Simulation summary

harmonic transition-state theory on RPBE//rev-vdW-DF2 gives the reaction Rh(C2H4)2(acac)* → Rh(C2H4)(acac)* + C2H4* on Rh(111) precovered with 23.5 B per nm² (1.57 nm² cell, acac: acetylacetonate) (remark: an adsorbed state may be short-lived; the layer has a lower arrangement that the search missed; the surface itself rearranges; the search may have missed a lower arrangement of the layer; may be too fast, as any rise to the separated fragments isn't counted; the reactant is unbound in this method, so this means little) a log₁₀ of the forward rate constant kf (s⁻¹) at 200 °C of 12.5, a log₁₀ of the forward rate constant kf (s⁻¹) at 300 °C of 12.6 and a log₁₀ of the forward rate constant kf (s⁻¹) at 400 °C of 12.7.
binary-encounter-Bethe (BEB) theory on G0W0 levels//ωB97X-D3(BJ) predicts that gaseous Hf(OMe)4(py) (name: tetramethoxo(pyridine)hafnium) (remark: not checked against measurements) has a Maxwell-averaged electron ionisation rate coefficient ⟨σv⟩ at Te = 2 eV of 1e-15 m³/s, a Maxwell-averaged electron ionisation rate coefficient ⟨σv⟩ at Te = 3 eV of 8e-15 m³/s, a Maxwell-averaged electron ionisation rate coefficient ⟨σv⟩ at Te = 5 eV of 5.1e-14 m³/s and a Maxwell-averaged electron ionisation rate coefficient ⟨σv⟩ at Te = 10 eV of 2.6e-13 m³/s.
a collision-limit estimate on ωB97M-V//PBE0-D3(BJ) predicts that the gas-phase reaction W(CO)5(NCMe) → W(CO)4(NCMe) + CO (NCMe: acetonitrile) (remark: not checked against measurements) has a log10 of the upper-bound first-order rate constant (s⁻¹) in the high-pressure limit at 200 °C of -0.1, a log10 of the upper-bound first-order rate constant (s⁻¹) in the high-pressure limit at 300 °C of 3.1 and a log10 of the upper-bound first-order rate constant (s⁻¹) in the high-pressure limit at 400 °C of 5.4.
HISS predicts that C_O with added H near the a-SiO2/a-InGaZnO4 interface (d_int = 1.7 Å (in a-InGaZnO4, from interface #1)) (remark: one site in one model; one charge is only metastable; the passivant doesn't stay bonded at the defect; includes a wider rearrangement of the stack; the same calculation in HSE06 missed its lab check) has a (+3/+2) charge transition level above the a-InGaZnO4 VBM of 3.69 eV.
r2SCAN predicts that an O atom (bonded to 3 In and 1 Zn; 3.56 Å from the defect) at an O vacancy with one H 2.7 Å away (charge -1; as H on metal; the missing O was bonded to 1 In, 1 Ga and 1 Zn; the metals nearest to the vacant site are Zn at 1.8 Å, In at 1.8 Å, In at 2.8 Å, In at 2.9 Å and Ga at 3.1 Å) in amorphous phase of In-Ga-Zn-O with 4:2:3 cation stoichiometry (remark: such values missed their lab check; a learned potential made the glass; metals trap two of the electrons, and in HSE06 such forms are almost never as stable as charge +1) has a ¹⁷O quadrupole coupling constant (C_Q) of -2.94 MHz and a η (EFG) of 0.38.
HSE06 (relaxed in HSE06) + transition-state theory with r2SCAN prefactors gives oxygen vacancy (V_O) in amorphous indium gallium zinc oxide with In:Ga:Zn = 5:1:6 (independent structural model 3 with 162 atoms) (remark: a learned potential made the glass; not checked against measurements; corrected for the glass's own relaxation) a log10 diffusion coefficient (cm²/s) of the defect with charge +2 at T = 100 °C of -22.7.
RPBE//rev-vdW-DF2 predicts that CH3CH2OH* → CH3CHOH* + H* on Ru(0001) with 1.9 chd per nm² (1.59 nm² cell, chd: 1,3-cyclohexadiene) (remark: the reactant is unbound in this method, so this means little) has an activation energy from the adsorbed reactant of 0.95 eV.
PBEsol gives tungsten hopping between interstitial positions in zirconium(IV) silicate (#141) (path: the lowest for long-range travel along one line, charge +2) (remark: a change of spin could lower the barrier; the supercell may bias an open shell's anisotropy; not checked against measurements) a ∂Em/∂ε_biax in the (001) plane, tensile strain positive of -133 meV/%, a lower limit over orientations of the slope of hopping barrier versus tensile strain, uniaxial loading along [100] of -74 meV/% and a largest (most positive) strain coefficient of the migration energy among orientations, under uniaxial tension along [100] of -52 meV/%.
ωB97M-V//ωB97X-D3(BJ) predicts that the gas-phase dissociation Cu(acac)(NH3)⁻ (in loosely held pieces) → Cu(NH3)⁻ (as loosely held pieces) + acac (acac: acetylacetonato) (remark: not checked against measurements; the ion is at best metastable; a dipole-bound anion wouldn't show in this basis) has a ΔE of dissociation at 0 K of 2.65 eV.
PBEsol gives the band of the Hf-O stretch of OH bonded to Hf (one mode per cell) at the reacting site before the step O-H* + TaCl5 → O-TaCl4* + HCl on hydroxylated monoclinic HfO2(-111) with terminal and bridging OH densities of 2.3 and 2.3 nm⁻² respectively (1.3 nm² per periodic cell) a ⟨d⟩ of the stretching bonds of 2.049 Å.
BEEF-vdW on rev-vdW-DF2 geometries predicts that an ordered monolayer of the amine C6H7N (R-NH2 → RNH2*, R = phenyl) on clean rhenium (0001) surface (areal density 4.36 nm⁻², 2-molecule supercell) (remark: not checked against measurements) has a substrate work function before coating of 5.23 eV.
HSE06 gives S_N at a two-Si-backed N dangling-bond site near the interface of Si3N4 with the polar faces of GaN (Si3N4/GaN interface #2 (N-polar, (000-1)), 2.5 Å on the amorphous Si3N4 side) (remark: one site in one model; this method missed its lab check) a +2/0 CTL relative to the GaN VBM of 1.46 eV.
HSE06 gives Be on Al's site next to a vacancy of N in wurtzite AlN (P63mc) (charge +1, spin 1/2, about Cs symmetry, nucleus: N with 4 Al at 1.83 to 1.93 Å, 3.13 Å from the atom with the most spin, mean of 2 alike) a smallest-magnitude principal value of the ¹⁴N hyperfine tensor of 3.69 MHz, an intermediate-magnitude principal value of the ¹⁴N hyperfine tensor of 3.73 MHz, a ¹⁴N HFC tensor principal value of greatest magnitude of 7.82 MHz and a part of the ¹⁴N hyperfine constant a_iso due to core-electron spin polarization of -1.20 MHz.
transition-state theory on RPBE with PBEsol's prefactor predicts that a single Ni adatom at a densely packed step edge of V(110) (remark: the same calculation in r2SCAN+rVV10 missed its lab check on barriers; the adatom is metastable, as it's lower once it enters or rearranges the surface) has a k_terrace per path for hopping (T = 25 °C) of 9.6e+06 s⁻¹, a k_terrace per path for hopping (T = 100 °C) of 1.1e+08 s⁻¹, a k_terrace per path for hopping (T = 250 °C) of 1.9e+09 s⁻¹ and a k_terrace per path for hopping (T = 400 °C) of 9.1e+09 s⁻¹.
LAK on r2SCAN geometries predicts that an O atom (bonded to 2 Ga and 2 Zn; to 1 Ga and 2 Zn without the defect; 3.75 Å from the defect) at an O vacancy (charge +2; the missing O was bonded to 1 Ga and 2 Zn; nearest metals Ga at 1.9 Å, Zn at 2.6 Å, Zn at 3.0 Å, Ga at 3.0 Å and Zn at 3.6 Å) in amorphous Ga-Zn oxide (Ga:Zn = 1:2) (remark: such values missed their lab check; a learned potential made the glass) has a ¹⁷O quadrupole coupling constant (C_Q) of 2.79 MHz.
r2SCAN+rVV10 gives the ligand transfer F* + HCOOH → HCOO* + HF, which hands HCOO to a top Zn atom (originally bonded to 5 F) on ZnF2(110) (1.65 nm² cell) (remark: the product has a lower form) a bond length of the newly formed O–Zn bond in the product state of 1.94 Å.